Calculated properties

compound	symmetry	theory	compression modulus [GPa]
Pb2Cd2SnSe5	R-3m	PBEsol	61
Sr2B4SnPbS12	P-1	SevenNet-l3i5+D3(BJ) (machine-learned potential)	34
BaMgAgGe2	I-4m2	PET-OMAD-S (machine-learned potential)	54
Li2MgCoF6	R3	PBEsol	78